First-principles data

amorphous In-Zn oxide (In:Zn = 1:3), metal with a share of the trapped electrons at interstitial H (charge -1; with two electrons trapped on metals)
functional: HSE06 on r2SCAN geometries
remark: such values missed their lab check, which had only other elements; a learned potential made the glass; most sites may ionize in a larger cell; most sites include a lasting rearrangement of the glass; most sites are probably less stable than at charge +1
size of the quadrupole coupling C_Q of ¹¹⁵In (mean over the 3 sites where it's bonded to 5 O): 150 MHz

bare Ru(0001), band of the antisymmetric Ti-Cl stretch of Cl bonded to Ru and Ti (one mode per cell) at the reacting site after the step TiCl3* → TiCl2* + Cl* (earlier: TiCl4 dissociates at its bond to Cl), 1.0 nm² cell
functional: r2SCAN+rVV10
remark: not checked against measurements; the product may have lower forms
infrared intensity (per cell, field normal to the surface): 0.1 km/mol

Si0.5Ge0.5(100) fully covered by OH–Si–Ge–H dimers, with the adsorbates on alternating sides of the row, etch step (*Ge)2(*GeH)Si(OH) + H2O(g) + H2O(g) → (*Ge)2Si(OH)2 + *GeH2 + H2O(g) (H2O breaking the Si-Ge dimer bond, with a second H2O as the proton's relay), fourfold-coordinated Si, initially 1.66 Å from O and 2.39/2.39/2.46 Å from its Ge neighbors, 2.46 Å bond dissociates, 1.22 nm² simulation cell
functional: transition-state theory on rev-vdW-DF2//r2SCAN+rVV10
remark: r2SCAN+rVV10 missed its lab check on barriers; a higher saddle may lie on the way; one random arrangement of the alloy
log10 of the rate constant of crossing the barrier in s⁻¹ (from the adsorbed state, 25 °C): -5.3
log10 of the rate constant of crossing the barrier in s⁻¹ (from the adsorbed state, 250 °C): 1.5
log10 of the rate constant of crossing the barrier in s⁻¹ (from the adsorbed state, 600 °C): 5.1

W substituting for Co at the Σ11 (113)[1-10] symmetric tilt grain boundary in fluorite CoSi2, one solute atom per 0.94 nm²
functional: r2SCAN
remark: not checked against measurements; the fracture surfaces are metastable; the host has moments that may be an artifact
free-surface segregation energy from its most stable form, off the lattice sites beside an empty Co site, in bulk CoSi2 (negative if bound) (solute at its most stable site on either fracture surface): -2.03 eV